compound & space group & system & functional & remark & result \\
\hline
Pb$_4$Cd$_2$O$_4$BrCl$_3$ & No. 1 & (010)-plane biaxial strain: -1.5% & DSH & - & computed band gap 4.07 eV \\
C12H10Cl2CdN2O4 & P-1 & - & rVV10 & doubtful & hole mass (harmonic mean over directions) 1.997 m_e \\
Cd5HgO6 & C2/m & +0.8% biaxial strain in the (001) plane & SevenNet-0 (machine-learned potential) & - & energy relative to the unstrained cell 0.975 meV/atom; mean in-plane stress, positive in tension 1.403 GPa \\
SrCa$_3$V$_2$O$_8$ & No. 38 & - & SevenNet-0 (machine-learned potential) & - & lowest optical phonon at the zone centre (negative if imaginary) -101.5 cm⁻¹ \\
Ru$_6$Cd$_5$P & No. 71 & - & PET-OMat-S (machine-learned potential) & without LO-TO splitting & highest zone-center phonon frequency 407 cm⁻¹ \\
2H-AgAlO$_2$ & - & - & r²SCAN & - & computed smallest direct gap 3.014 eV \\
RhMnNi$_2$Se$_8$ & No. 12 & - & HSE06 & not the ground state & computed band gap 0.00 eV \\
NbCo2Ge & Fm-3m & - & PBEsol+DMFT & - & computed band gap 0.00 eV \\